Computed values

Pd4Si (space group P4/nbm), (100) surface, 11.0 Å film by r2SCAN → E_vac − EF 4.3 eV
BaMg₂AuZn (space group I4mm), (100) slab, thickness t = 9.0 Å by PBEsol+D3(BJ) → E_vac − EF 3.2 eV
Ti₂CSb (space group P6₃/mmc), (10-10) slab, thickness t = 13.9 Å by HSE06 → E_vac − EF 3.2 eV
VSn3SSe7 (space group Cm), sheet, 2 layers by rVV10 (remark: doubtful) → E_vac − EF 5.7 eV
ordered GaP₀.₂As₀.₄Sb₀.₄ (space group I-4m2), (100) slab, thickness t = 6.2 Å by optB88-vdW (remark: doubtful) → E_vac − EF 4.8 eV
Hf₂TaS₄Se₂ (space group C2/m), sheet, 4L by rVV10 → E_vac − EF 5.3 eV
Pd₅Ag₂ (space group C2/c), (001) slab, thickness t = 3.6 Å by r2SCAN+SOC → E_vac − EF 4.5 eV
La3Cu2Zn (space group P4/mmm), (110) surface, 7.7 Å film by HSE06 → E_vac − EF 2.9 eV
MgScZnIn (space group F-43m), (110) slab, thickness t = 21.6 Å by HSE06 → E_vac − EF 4.2 eV
Nb₂WS₅Se (space group Cm), sheet, 1L by vdW-DF (remark: doubtful) → E_vac − EF 6.0 eV
Nb7Fe6 (space group R-3m), (10-11) surface, 4.2 Å film by r2SCAN+rVV10 → E_vac − EF 4.1 eV
CoNi₂Al₂, (10-11) film, about 9 Å thick, orientation given in the ordered crystal's axes, with indium in place of the outermost aluminum by HSE12s (remark: doubtful) → E_vac − EF 3.8 eV
Ta4FeZn (space group P4/mcc), (101) surface, 3.9 Å film by LDA → E_vac − EF 3.9 eV
Mg4Pt2GaGe (space group P-6m2), (11-20) surface, 6.5 Å film by HSE06 → E_vac − EF 4.1 eV
Ga4S3Te3 (space group Cm), sheet, 2 layers by LDA → E_vac − EF 5.0 eV
Bi₃SbTe₂ (space group C2/c), (010) slab, thickness t = 7.0 Å by HSE06 → E_vac − EF 4.3 eV
La₃Pt₃P₂, (001) film, about 8 Å thick, orientation given in the ordered crystal's axes, with silver in place of the outermost platinum by optB86b-vdW → E_vac − EF 3.8 eV
IrNiSn₄ (space group P4/mmm), (101) slab, thickness t = 7.2 Å by BEEF-vdW → E_vac − EF 4.4 eV
Pt₂Cu₁₃ (space group P-1), (100) slab, thickness t = 10.6 Å by r2SCAN → E_vac − EF 4.5 eV
Y2ScGe2 (space group P4/mbm), (100) surface, 14.5 Å film by HSE06 → E_vac − EF 3.1 eV
Ta₃W₂Ru (space group P4/mmm), (110) slab, thickness t = 9.0 Å by optB88-vdW → E_vac − EF 5.0 eV
Sc₆WSb₂ (space group P-62m), (10-10) slab, thickness t = 19.6 Å by optB86b-vdW → E_vac − EF 3.3 eV
Fe₂Ge, (110) film, ≈11 Å thick, Fe → Co substitution at the outermost Fe sites by r2SCAN → E_vac − EF 4.6 eV
Co₂Ga₂Sn (space group P-3m1), (0001) slab, thickness t = 9.7 Å by PBEsol → E_vac − EF 4.7 eV
Ge₂C (space group I4₁/amd), (110) slab, thickness t = 14.7 Å by HISS → E_vac − EF 5.2 eV
Ti₅TaN₆ (space group C2/m), (010) slab, thickness t = 9.0 Å by PBEsol → E_vac − EF 3.1 eV
ScHfIrCu (space group F-43m), (110) slab, thickness t = 4.5 Å by vdW-DF3-opt2 → E_vac − EF 3.8 eV
TaWSi₄ (space group P4/mmm), (110) slab, thickness t = 11.4 Å by r2SCAN → E_vac − EF 4.2 eV
Nb₆MoCr (space group I4/mmm), (100) slab, thickness t = 9.0 Å by HSE06 (remark: doubtful: the cells may be in different spin or electronic states, so their differences needn't come from the stated change) → E_vac − EF 4.5 eV
Zr₂CoNiSb₂ (space group I-42d), (110) slab, thickness t = 6.4 Å by r2SCAN+rVV10 → E_vac − EF 4.1 eV
Sc₃RhCo₂Ge₃ (space group Amm2), (010) slab, thickness t = 22.1 Å by N12 → E_vac − EF 3.3 eV
niobium ditelluride (space group P6₃/mmc), sheet, 2L by LDA (remark: doubtful) → E_vac − EF 5.4 eV